Calculated properties

Q: What does PBE0-D3(BJ)//ωB97X-D3(BJ) give for gaseous OsOF3⁻ (singlet, anion of: trifluorooxoosmium)?
A: The electronic energy of the triplet relative to the singlet is 0.12 eV.

Task: estimate the r²SCAN-D4//ωB97X-D3(BJ) result for gaseous RuF(CO)2⁺ (singlet, cation of: dicarbonylfluororuthenium) (remark: a ground state's spin is unsure).
Answer: electronic energy of the triplet relative to the singlet 0.18 eV